[DFT-r2SCAN] Tl2RhF6 (space group No. 164): enthalpy of formation = -1.93 eV per atom
[r2SCAN+rVV10] C16H15ClN2O6 (space group No. 2): enthalpy of formation = -0.28 eV per atom
[DFT-r2SCAN] MnFeCuGe2 (space group No. 51): enthalpy of formation = -0.02 eV per atom
[DFT-r2SCAN] KYRuH6 (space group No. 216): enthalpy of formation = -0.49 eV per atom
[DFT-r2SCAN] La2Ge3 (space group No. 71): enthalpy of formation = -0.81 eV per atom
[r2SCAN+rVV10] Sr2SI2 (space group No. 166): enthalpy of formation = -2.12 eV per atom
[r2SCAN+rVV10] C6H4CuN5 (space group No. 2): enthalpy of formation = 0.12 eV per atom
[r2SCAN+rVV10] Ga2PaCl8 (space group No. 12): enthalpy of formation = -1.68 eV per atom
[DFT-r2SCAN] cubic Laves phase CeOs2: enthalpy of formation = -0.23 eV per atom
[r2SCAN+rVV10] Rb3BiBr6 (space group No. 62): enthalpy of formation = -1.57 eV per atom
[DFT-r2SCAN] LaAu6Zn6 (space group No. 71): enthalpy of formation = -0.40 eV per atom
[r2SCAN+rVV10] RbS3 (space group No. 2): enthalpy of formation = -0.61 eV per atom
[DFT-r2SCAN] Mg2MnNpO8 (space group No. 65): enthalpy of formation = -2.40 eV per atom
[r2SCAN+U] NiTe4O12 (space group No. 1): enthalpy of formation = -1.02 eV per atom
[DFT-r2SCAN] Sc5CS4 (space group I4/mmm): enthalpy of formation = -1.85 eV per atom
[DFT-r2SCAN] SrCu5Al7 (space group No. 44): enthalpy of formation = -0.27 eV per atom
[r2SCAN+rVV10] TlBiO2 (space group No. 15): enthalpy of formation = -1.08 eV per atom
[DFT-r2SCAN] Hf2Ta5Fe6 (space group No. 166): enthalpy of formation = -0.10 eV per atom
[DFT-r2SCAN] K2BeH4 (space group No. 62): enthalpy of formation = -0.38 eV per atom
[r2SCAN+rVV10] NaAg2Cl4 (space group No. 74): enthalpy of formation = -1.05 eV per atom
[r2SCAN+rVV10] Sr2(O2)Br3 (space group C2/m): enthalpy of formation = -2.00 eV per atom
[r2SCAN+rVV10] C16H14Ag2CuN6 (space group No. 15): enthalpy of formation = 0.10 eV per atom
[DFT-r2SCAN] YNi4Ga (space group P-6m2): enthalpy of formation = -0.42 eV per atom
[r2SCAN+rVV10] Cs6Si2OS6 (space group P21/c): enthalpy of formation = -1.59 eV per atom